Calculated properties

At the r²SCAN+U level, CaCu3HfTc3O12 (R-3) shows an atomic volume of 11 A^3/atom.
At the r²SCAN+rVV10 level, AsTe (P2_1/c) shows a shear elastic modulus of 10 GPa and an elastic modulus of 26 GPa.
At the DFT (r2SCAN) level, YSi2N3 (Pnma) shows an atomic volume of 13 A^3/atom.
According to DFT (r2SCAN), Li2CrTi3N6 (Pm) has a shear elastic modulus of 77 GPa and an elastic modulus of 196 GPa.
According to r²SCAN+U, Cu2CrO5 (I4_1/a) has a max. AM spin splitting of 0.50 eV, a mean altermagnetic band splitting of 0.087 eV and an E(lowest non-altermagnetic order) − E(lowest altermagnetic order) of 1.0 meV per magnetic atom.
According to r²SCAN+rVV10, Y2PtO5 (Pbam) has a formation enthalpy of -2.8 eV/atom.
According to LAK, Sr2Mg3ZnP4 (P3m1) has a formation enthalpy of -1.1 eV/atom.
According to DFT (r2SCAN), MnGaB (Pmmn) has a mass density of 6.44 g cm⁻³, a formation energy ΔEcp relative to the most competing phases of 56 meV per atom, a cohesion energy of 4.34 eV/atom and a Fermi-level density of states of 0.34 per eV per atom.
According to r²SCAN+DMFT at 600 K with a fixed double counting, Fe2P-type dimanganese phosphide (P-62m) (double counting: fixed, kelvin: 600) has a magnetic-ion character at the poorer band edge in DMFT, set to 0 if gapless or if a wide band determines the gap of 0.00 %.
At the DFT (r2SCAN) level, CuAl3O6 (Pc) shows a mass density of 4.57 g cm⁻³, a formation energy ΔEcp relative to the most competing phases of 34 meV per atom and a cohesion energy of 5.78 eV/atom.
At the DFT (r2SCAN) level, MnInSi (P-1) shows a formation enthalpy of -0.2 eV/atom.
According to r²SCAN+U, BiMnO3 (C2/c) has a shear elastic modulus of 59 GPa and an elastic modulus of 148 GPa.
According to r²SCAN+rVV10, TiGeNbTe4 (R3m) (remark: the magnetic order is undecided) has a magnetic moment of 0.1 Bohr magnetons per atom.
According to DFT (r2SCAN), a (4 1 -1) slab of Th10Hf5TiO32 (P2) has a surface energy of 1.0 J/m^2.
According to DFT (r2SCAN), Zr9Nb11Si16 (P-1) (no spin) has a formation enthalpy of -0.9 eV/atom.
At the DFT (r2SCAN) level, La5Ru3In2 (I2_13) shows a formation enthalpy of -0.5 eV/atom.
According to DFT (r2SCAN), ScAg2Sn (Cmcm) has a formation enthalpy of -0.3 eV/atom.
At the DFT (r2SCAN) level, HfTi2 (P6/mmm) shows a shear elastic modulus of 65 GPa and an elastic modulus of 161 GPa.
At the r²SCAN+DMFT at 600 K with a fixed double counting level, Nb12CrMn3 (Fm-3) (double counting: fixed, bands: r2scan, kelvin: 600) shows a magnetic-ion character at the poorer band edge in DMFT, set to 0 if gapless or if a wide band determines the gap of 0.00 %.
At the hybrid DFT (HSE06) level, Cs2FeVS4 (F222) shows a computed Eg of 1.3 eV.
According to DFT (r2SCAN), Sr2Sc2O5 (Imma) has a magnetic moment of 0.0 Bohr magnetons per atom.
At the DFT (r2SCAN) level, Mn6Ga2Ge (C2/m) shows a mass density of 7.12 g cm⁻³, a formation energy ΔEcp relative to the most competing phases of 23 meV per atom, a cohesion energy of 3.38 eV/atom and a Fermi-level density of states of 0.52 per eV per atom.
At the r²SCAN+U level, AgFeF5 (C2/c) shows a shear elastic modulus of 21 GPa and an elastic modulus of 52 GPa.
According to r²SCAN+DMFT at 600 K with a fixed double counting, Fe3RhAl4 (I4/mmm) (double counting: fixed, bands: r2scan, kelvin: 600) has a magnetic-ion character at the poorer band edge in DMFT, set to 0 if gapless or if a wide band determines the gap of 0.00 %.